DFT (PBE) predicts that SiGe (#51) (+3.6% uniaxial deformation along [001]) has an energy relative to the unstrained structure of 9.234 meV atom⁻¹ and an axial stress under uniaxial loading (tensile positive) of 3.848 GPa.
PET-OMat-S (machine-learned potential) predicts that a two-dimensional structure of boron nitride (isotropic in-plane strain of +2%) has an energy relative to the unstrained structure of 22.55 meV atom⁻¹ and a mean in-plane stress (σ_xx + σ_yy)/2 (negative in compression) of 6.332 N/m.
PET-OMAD-S (machine-learned potential) gives K2NiF4-type strontium orthostannate (#139) ((100) plane strained biaxially by +2%, remaining dimensions unchanged) an energy relative to the unstrained structure of 10.57 meV atom⁻¹ and an avg. in-plane stress (+ = tension) of 5.439 GPa.
PET-MAD-S 1.6 (machine-learned potential) gives WMo3 (#166) (+2.4% uniaxial deformation along [1-100]) an energy relative to the unstrained structure of 7.235 meV atom⁻¹ and an axial stress under uniaxial loading (tensile positive) of 5.989 GPa.
DFT (PBE) predicts that MgZnO2 (#123) (-1.5% uniaxial deformation along [110]) has an energy relative to the unstrained structure of 1.402 meV atom⁻¹ and an axial stress under uniaxial loading (tensile positive) of -3.219 GPa.
PET-OMat-S (machine-learned potential) predicts that LuCoMnO4 (R3m) (-4.5% biaxial strain in the (0001) plane) has an energy relative to the unstrained structure of 43.69 meV atom⁻¹ and an avg. in-plane stress (+ = tension) of -13.34 GPa.
DFT (PBE) gives lanthanum copper oxyselenide (#129) (biaxially strained by +2% in the (001) plane) an energy relative to the unstrained structure of 5.929 meV atom⁻¹ and an avg. in-plane stress (+ = tension) of 2.592 GPa.
vdW-DF2 predicts that Hg3In2S6 (#156) ([11-20] axis strained by +3%, remaining dimensions unchanged) has an energy relative to the unstrained structure of 4.472 meV atom⁻¹ and an axial stress under uniaxial loading (tensile positive) of 1.629 GPa.
MACE-MPA-0+D3(BJ) (machine-learned potential) predicts that lanthanum lutetium oxide (#12) ([100] axis strained by +2%, remaining dimensions unchanged) has an energy relative to the unstrained structure of 3.465 meV atom⁻¹ and an axial stress under uniaxial loading (tensile positive) of 3.713 GPa.
PET-OMAD-S (machine-learned potential) predicts that Ba2TiSnO6 (P4/mmm) (-3% biaxial strain in the (110) plane) has an energy relative to the unstrained structure of 25.75 meV atom⁻¹ and an avg. in-plane stress (+ = tension) of -11.01 GPa.
PET-OMat-S+D3(BJ) (machine-learned potential) predicts that Cu2InGaO4 (#58) (biaxially strained by -1% in the (100) plane) has an energy relative to the unstrained structure of 2.376 meV atom⁻¹ and an avg. in-plane stress (+ = tension) of -3.139 GPa.
r2SCAN+D3(BJ) gives aluminum thiophosphate (#23) ((001) plane strained biaxially by +2.4%, remaining dimensions unchanged) an energy relative to the unstrained structure of 5.931 meV atom⁻¹ and an avg. in-plane stress (+ = tension) of 1.674 GPa.
PET-OMat-S (machine-learned potential) predicts that Zr3N2 (#167) (applied [0001]–[1-100] shear of +1.2%) has an energy relative to the unstrained structure of 0.636 meV atom⁻¹ and a σ_shear of 1.133 GPa.
PET-OMAD-S (machine-learned potential) predicts that B2NP (#160) (biaxially strained by -0.75% in the (0001) plane) has an energy relative to the unstrained structure of 1.462 meV atom⁻¹ and an avg. in-plane stress (+ = tension) of -3.598 GPa.
MEAM (force field) predicts that CuZr (#63) (+1% uniaxial deformation along [001]) (remark: doubtful: it relaxed to a cell whose proportions differ from the given one's by over 8%) has an energy relative to the unstrained structure of 0.424 meV atom⁻¹ and an axial stress under uniaxial loading (tensile positive) of 0.781 GPa.
PET-OMat-S (machine-learned potential) predicts that Ga7P3Sb4 (#160) (+1% uniaxial deformation along [0001]) has an energy relative to the unstrained structure of 0.762 meV atom⁻¹ and an axial stress under uniaxial loading (tensile positive) of 0.969 GPa.
MACE-MPA-0 (machine-learned potential) predicts that HfZrTi2O8 (#6) (-1.5% uniaxial deformation along [010]) has an energy relative to the unstrained structure of 1.040 meV atom⁻¹ and an axial stress under uniaxial loading (tensile positive) of -2.036 GPa.
MACE-MPA-0 (machine-learned potential) predicts that a two-dimensional structure of Mo3Nb2VS12 (isotropic in-plane strain of +1.5%) has an energy relative to the unstrained structure of 6.716 meV atom⁻¹ and a mean in-plane stress (σ_xx + σ_yy)/2 (negative in compression) of 2.256 N/m.
DFT (PBEsol) gives Ni3Pb2S2 (#166) (biaxially strained by -2% in the (0001) plane) an energy relative to the unstrained structure of 5.296 meV atom⁻¹ and an avg. in-plane stress (+ = tension) of -2.333 GPa.
PET-MAD-S 1.6 (machine-learned potential) predicts that WMoGeSi3 (#6) (biaxially strained by -1% in the (001) plane) has an energy relative to the unstrained structure of 3.782 meV atom⁻¹ and an avg. in-plane stress (+ = tension) of -4.479 GPa.
PET-OMat-S (machine-learned potential) gives Ti2CN (#166) (biaxially strained by +2.25% in the (0001) plane) an energy relative to the unstrained structure of 16.27 meV atom⁻¹ and an avg. in-plane stress (+ = tension) of 11.58 GPa.
PET-OMat-S (machine-learned potential) gives VTiTaC3 (I4mm) (+1.6% biaxial strain in the (001) plane) an energy relative to the unstrained structure of 10.10 meV atom⁻¹ and an avg. in-plane stress (+ = tension) of 9.529 GPa.
GFN1-xTB (tight binding) gives 4H-silicon carbide (#186) (+0.5% uniaxial deformation along [0001]) an energy relative to the unstrained structure of 0.372 meV atom⁻¹ and an axial stress under uniaxial loading (tensile positive) of 2.131 GPa.
MACE-MPA-0 (machine-learned potential) gives HfZrGe2O8 (#82) ((001) plane strained biaxially by -4.5%, remaining dimensions unchanged) an energy relative to the unstrained structure of 81.42 meV atom⁻¹ and an avg. in-plane stress (+ = tension) of -29.71 GPa.